eta-Mo3Fe3N, dilute carbon-on-nitrogen substitution | r2SCAN meta-GGA (remark: with a chemical potential of -1.09 eV for the replaced atom) | heat of solution from its element: -0.17 eV
BaCu2O2 in I41/amd, N on O's site | r2SCAN with HSE06 band edges | zero phonon line (hole capture at charge -1): 1.49 eV | relaxation energy (hole capture at charge -1): 0.36 eV | mean phonon energy (hole capture at charge -1): 50 meV | lower bound on the Huang Rhys factor (hole capture at charge -1): 7.3 | classical barrier to nonradiative capture (hole capture at charge -1): 0.87 eV | emission peak if radiative (hole capture at charge -1): 1.13 eV
zincite (ZnO), pair made of a magnesium-on-zinc substitution and a nitrogen-on-oxygen substitution | HSE06 hybrid DFT | binding energy (positive if they attract) (Mg_Zn(0) + N_O(0) → Mg_Zn–N_O(0)): -0.17 eV | binding energy (positive if they attract) (Mg_Zn(0) + N_O(-1) → Mg_Zn–N_O(-1)): -0.34 eV
trigonal YF3 in P-3c1 | r2SCAN with HSE06 band edges (remark: only lower bounds) | p type limit above valence band: 1.04 eV | n type limit below conduction band: 1.36 eV